When tetragonal Au$_{2}$NaKS$_{4}$ [P4/mnc, no. 128] is calculated with HSE, the computed min. direct gap is 2.20 eV.

When Cs2Na3ScTe4 [C222] is calculated with r²SCAN+rVV10, the computed min. direct gap is 2.54 eV.

When monoclinic BaB$_{2}$O$_{2}$F$_{4}$ [P2$_{1}$/c, no. 14] is calculated with r²SCAN, the computed min. direct gap is 6.30 eV.

We ran GGA-PBE on tetragonal NH$_{4}$ReO$_{4}$ [I4$_{1}$/a, no. 88] and found that its computed min. direct gap is 4.35 eV.

When monoclinic Fe$_{2}$LiO$_{3}$ [Cc, no. 9] is calculated with r²SCAN+U, the computed min. direct gap is 1.73 eV.

We ran HSE on cubic GaIrNbLi [F$\bar{4}$3m, no. 216] and found that its computed min. direct gap is 1.72 eV.

When monoclinic BiBO$_{2}$F$_{2}$ [P2$_{1}$, no. 4] is calculated with HSE, the computed min. direct gap is 5.47 eV, the mass per unit volume is 6.43 g/cm³ and the signed distance to the hull of all other phases (positive above) is 52 meV atom⁻¹.

When monoclinic WBaF$_{6}$ [C2/m, no. 12] is calculated with r²SCAN+U, the computed min. direct gap is 2.50 eV.

When tetragonal AlCuMn$_{2}$Ba$_{2}$As$_{4}$ [P$\bar{4}$m2, no. 115] is calculated with r²SCAN, the computed min. direct gap is 0.28 eV.

When tetragonal Al$_{4}$CO$_{4}$ (aluminum tetraoxycarbide) [I$\bar{4}$, no. 82] is calculated with HSE, the computed min. direct gap is 4.94 eV.

We ran HSE on rhombohedral SnCu$_{4}$P$_{10}$ [R3m, no. 160] and found that its computed min. direct gap is 1.49 eV.

We ran HSE on rhombohedral Tl$_{3}$SbTe$_{3}$ [R3m, no. 160] and found that its computed min. direct gap is 0.85 eV.

We ran HSE on CsK2Lu3O6 [C2/m] and found that its computed min. direct gap is 4.79 eV, its mass per unit volume is 7.10 g/cm³ and its signed distance to the hull of all other phases (positive above) is 14 meV atom⁻¹.

When tetragonal Pb$_{3}$Br$_{2}$F$_{4}$ [I4/mmm, no. 139] is calculated with r²SCAN, the computed min. direct gap is 3.43 eV.

When Rb2Hg2PdBr8 [C2/m] is calculated with GGA-PBE, the computed min. direct gap is 1.55 eV.

We ran HSE on rhombohedral Dy$_{2}$Sr$_{3}$O$_{6}$ [R$\bar{3}$c, no. 167] (remark: 4f levels left out) and found that its computed min. direct gap is 5.07 eV.

When tetragonal NaN$_{3}$ (sodium azide) [I4/mcm, no. 140] is calculated with HSE, the computed min. direct gap is 4.95 eV.

When orthorhombic Tm$_{2}$TeS$_{2}$ [Immm, no. 71] is calculated with HSE (remark: 4f levels left out), the computed min. direct gap is 2.87 eV.

When orthorhombic MnN (manganese mononitride) [Cccm, no. 66] is calculated with r²SCAN, the computed min. direct gap is 0.31 eV.

When tetragonal W$_{2}$LuRbO$_{8}$ [I$\bar{4}$, no. 82] is calculated with HSE, the computed min. direct gap is 5.12 eV, the mass per unit volume is 7.40 g/cm³ and the signed distance to the hull of all other phases (positive above) is 134 meV atom⁻¹.

We ran HSE on Li7Bi2S3Br7 [P3m1] and found that its computed min. direct gap is 0.77 eV.

We ran HSE on monoclinic CaHBO$_{3}$ [P2$_{1}$, no. 4] and found that its computed min. direct gap is 6.37 eV, its mass per unit volume is 2.54 g/cm³ and its signed distance to the hull of all other phases (positive above) is 9 meV atom⁻¹.

When monoclinic InCd$_{3}$RbO$_{5}$ [P2/m, no. 10] is calculated with HSE, the computed min. direct gap is 1.44 eV.

We ran HSE on orthorhombic CuLuBaSe$_{3}$ [Cmcm, no. 63] and found that its computed min. direct gap is 2.08 eV.

We ran HSE on orthorhombic Fe$_{2}$TlS$_{3}$ [Cmcm, no. 63] and found that its computed min. direct gap is 2.28 eV.

When La2ZnSiO6 [R-3] is calculated with PBE0, the computed min. direct gap is 6.82 eV, the mass per unit volume is 6.92 g/cm³ and the signed distance to the hull of all other phases (positive above) is 109 meV atom⁻¹.

We ran HSE on monoclinic AuAgBr$_{4}$ [C2/c, no. 15] and found that its computed min. direct gap is 1.58 eV.

When monoclinic PdFeOCl$_{3}$ [P2$_{1}$/m, no. 11] is calculated with HSE, the computed min. direct gap is 2.22 eV and the mass per unit volume is 3.37 g/cm³.

When vesignieite BaCu$_{3}$V$_{2}$O$_{10}$H$_{2}$ [C2/m, no. 12] is calculated with HSE, the computed min. direct gap is 3.60 eV.

When trigonal SnAg$_{2}$F$_{6}$ [P$\bar{3}$1m, no. 162] is calculated with HSE, the computed min. direct gap is 3.43 eV.

When cubic MnO (manganese monoxide) [Pa$\bar{3}$, no. 205] is calculated with r²SCAN+U, the computed min. direct gap is 1.25 eV.

When orthorhombic ScSbSe$_{3}$ [Pnma, no. 62] is calculated with HSE, the computed min. direct gap is 1.72 eV.